Calculated properties

With r2SCAN, we obtain for a Ga atom (bonded to 4 O; 3.00 Å from the defect) at an O vacancy holding one H (charge -1; as H on metal; the missing O was bonded to 1 In, 1 Ga and 1 Zn; nearest metals Zn at 1.7 Å, Ga at 1.9 Å, In at 2.6 Å, Ga at 3.0 Å and Ga at 3.4 Å) in amorphous indium gallium zinc oxide with an atomic ratio of In:Ga:Zn = 1:2:1 (remark: such values missed their lab check; a learned potential made the glass; it may ionize in a larger cell; metals trap two of the electrons, and in HSE06 such forms are almost never as stable as charge +1) a ⁷¹Ga C_Q of -19.0 MHz and an electric field gradient asymmetry parameter of 0.79.
With r²SCAN with semicore states, we obtain for a Ga atom (bonded to 4 O at 1.82 to 1.86 Å) in amorphous indium gallium zinc oxide with an atomic ratio of In:Ga:Zn = 2:1:2 (sample 7, generated by quenching, no defect introduced) (remark: such values missed their lab check; a learned potential made the glass) a ⁷¹Ga C_Q of -10.7 MHz.
With r²SCAN with semicore states, we obtain for a Ga atom (bonded to 4 O at 1.81 to 1.89 Å) in amorphous In-Ga-Zn oxide (In:Ga:Zn = 2:3:1) (defect-free, quenched sample 5) (remark: such values missed their lab check; a learned potential made the glass; the sign means little, as η is near 1) a ⁷¹Ga C_Q of 22.9 MHz.
Calculations on a Ga atom (bonded to 4 O; 2.72 Å from the defect) at an O vacancy (charge +2; the missing O was bonded to 1 In and 2 Zn; nearest metals Zn at 2.0 Å, In at 2.2 Å, Zn at 2.4 Å, Ga at 2.7 Å and Ga at 2.7 Å) in amorphous InGaZnO4 with LAK on r²SCAN geometries (remark: such values missed their lab check; a learned potential made the glass; the sign means little, as η is near 1) yield a ⁷¹Ga C_Q of 14.9 MHz.
Calculations on a Ga atom (bonded to 4 O at 1.83 to 1.88 Å) in amorphous indium gallium zinc oxide with an atomic ratio of In:Ga:Zn = 1:3:6 (sample 5, generated by quenching, no defect introduced) with LAK on r²SCAN geometries (remark: such values missed their lab check; a learned potential made the glass) yield a ⁷¹Ga C_Q of -15.9 MHz.
Calculations on a Ga atom (neighbours O at 1.82, 1.89 and 1.90 Å; H at 1.56 Å; nearest metal Zn at 2.83 Å; 1.56 Å from the defect) at interstitial H (charge -1; as H on metal; nearest metals Ga at 1.6 Å, Ga at 2.4 Å, Zn at 3.0 Å, Zn at 3.2 Å and Zn at 3.3 Å) in amorphous gallium zinc oxide with an atomic Ga:Zn ratio of 1:2 with HSE06 on r²SCAN geometries (remark: such values missed their lab check; a learned potential made the glass; usually not the lowest form at this charge; includes a lasting rearrangement of the glass) yield a ⁷¹Ga C_Q of 25.7 MHz and an electric field gradient asymmetry parameter of 0.70.
Calculations on a Ga atom (bonded to 4 O; 2.06 Å from the defect) at an O vacancy with two H 2.7 and 4.2 Å away (charge +2; as one H on metal and a hydroxyl; the missing O was bonded to 3 Ga; the metals nearest to the vacant site are Ga at 2.0 Å, Ga at 2.1 Å, Ga at 2.4 Å, Ga at 2.8 Å and Ga at 3.4 Å) in amorphous Ga-Zn oxide (Ga:Zn = 5:1) with LAK on r²SCAN geometries (remark: such values missed their lab check; a learned potential made the glass) yield a ⁷¹Ga C_Q of 18.3 MHz.
With HSE06 on r²SCAN geometries, we obtain for a Ga atom (with a share of the trapped electrons; neighbours O at 1.85, 2.01 and 2.08 Å; nearest metal Zn at 2.57 Å; 1.59 Å from the defect) at an O vacancy with one H 2.1 Å away (charge -1; as H on metal; the missing O was bonded to 1 In, 1 Ga and 1 Zn; the metals nearest to the vacant site are Zn at 1.5 Å, Ga at 1.6 Å, In at 2.4 Å, Ga at 3.1 Å and Zn at 3.3 Å) in amorphous indium gallium zinc oxide with an atomic ratio of In:Ga:Zn = 1:3:2 (remark: such values missed their lab check; a learned potential made the glass; the structure isn't a minimum in HSE06; metals trap two of the electrons, and in HSE06 such forms are almost never as stable as charge +1) a ⁷¹Ga C_Q of -30.0 MHz and an electric field gradient asymmetry parameter of 0.59.
With LAK on r²SCAN geometries, we obtain for a Ga atom (bonded to 4 O at 1.80 to 1.89 Å) in amorphous In-Ga-Zn oxide (In:Ga:Zn = 2:1:3) (defect-free, quenched sample 6) (remark: such values missed their lab check; a learned potential made the glass) a ⁷¹Ga C_Q of 17.1 MHz.
With r2SCAN, we obtain for a Ga atom (bonded to 5 O; 2.77 Å from the defect) at an O vacancy holding one H (charge +1; as H on metal; the missing O was bonded to 1 In and 2 Ga; nearest metals Ga at 1.7 Å, In at 2.2 Å, Ga at 2.8 Å, Ga at 3.0 Å and Ga at 3.3 Å) in amorphous In-Ga oxide (In:Ga = 1:5) (remark: such values missed their lab check; a learned potential made the glass; includes a lasting rearrangement of the glass) a ⁷¹Ga C_Q of -25.6 MHz and an electric field gradient asymmetry parameter of 0.69.
Calculations on a Ga atom (bonded to 4 O; 2.42 Å from the defect) at an O vacancy holding two H (charge +2; as one H on metal and a hydroxyl; the missing O was bonded to 2 Ga and 2 Zn; nearest metals Ga at 1.9 Å, Zn at 1.9 Å, Ga at 2.4 Å, Zn at 2.5 Å and Zn at 3.3 Å) in amorphous gallium zinc oxide with an atomic Ga:Zn ratio of 2:1 with HSE06 on r²SCAN geometries (remark: such values missed their lab check; a learned potential made the glass) yield a ⁷¹Ga C_Q of 23.2 MHz.
Calculations on a Ga atom (bonded to 5 O; 3.69 Å from the defect) at an O vacancy holding one H (charge +1; as H on metal; the missing O was bonded to 3 Ga; nearest metals Ga at 1.7 Å, Ga at 2.0 Å, Ga at 2.3 Å, Ga at 3.3 Å and In at 3.5 Å) in amorphous In-Ga oxide (In:Ga = 1:1) with r2SCAN (remark: such values missed their lab check; a learned potential made the glass) yield a ⁷¹Ga C_Q of -24.4 MHz and an electric field gradient asymmetry parameter of 0.87.